Calculated properties

Task: estimate the SevenNet-l3i5 (machine-learned potential) result for rhombohedral In$_{3}$Ga$_{3}$AlAs$_{7}$ (#160).
Answer: Hill shear modulus 26.07 GPa, polycrystalline Young's modulus (Hill) 67.40 GPa, elastic stiffness c11 92.14 GPa, elastic stiffness c12 36.16 GPa, elastic stiffness c13 33.41 GPa and elastic stiffness c33 97.56 GPa